Calculated properties

formula & system & functional & remark & ground-state Bader charge of Pt [e] & Bader charge of Pt with the core hole (hole charge included) [e] \\
\hline
bare Pt(111) & surface Pt atom (bonded to H and 9 Pt, and to Si of the adsorbate; 0.2 Å above the adsorbate-free surface's top heavy atom; one of 2 alike) beside reacted SiH2Cl2 (split into Cl2Si (on Pt) and 2 × H (on Pt)), coverage 0.94 per nm² & r2SCAN on r2SCAN+rVV10 geometries & other products may be lower & -0.46 & -0.32 \\